Simulation summary

CaPdTeO6 in No. 163 by HSE06 hybrid DFT -> calculated least direct gap 3.60 eV